transition-state theory with Eckart tunneling on ωB97M-V//ωB97X-D3(BJ) predicts that gas-phase silyl group transfer between PtCl2(CO)2 and SiHCl3 producing Pt(SiCl3)Cl(CO)2 and HCl (remark: not checked against measurements; a lower saddle may exist) has a log10 of the per-collision reaction probability at 100 °C in the high-pressure limit of -23.0, a log10 of the per-collision reaction probability at 200 °C in the high-pressure limit of -19.4, a log10 of the per-collision reaction probability at 300 °C in the high-pressure limit of -17.0 and a log10 of the per-collision reaction probability at 400 °C in the high-pressure limit of -15.4.
transition-state theory with Eckart tunneling on ωB97M-V//ωB97X-D3(BJ) predicts that the gas-phase insertion TaH3Cp2 + SiCl2 → TaH2(SiHCl2)Cp2 (remark: this method missed its lab check on rates; overstated, as the saddle lies below the reactants; may be far slower at low pressure) has a log10 of the per-collision reaction probability at 100 °C in the high-pressure limit of -0.1, a log10 of the per-collision reaction probability at 200 °C in the high-pressure limit of -1.0, a log10 of the per-collision reaction probability at 300 °C in the high-pressure limit of -1.8 and a log10 of the per-collision reaction probability at 400 °C in the high-pressure limit of -2.5.